First-principles data

1. KSe (Immm): mBEEF (remark: doubtful: it includes the strain energy of another functional's geometry) E_form -1.10 eV atom⁻¹